PbZnSiS4 (R3m), -1.5% biaxial strain in the (0001) plane
functional: DFT (PBEsol)
density of states within about 0.2 eV of the Fermi level: 0.231 states/eV per atom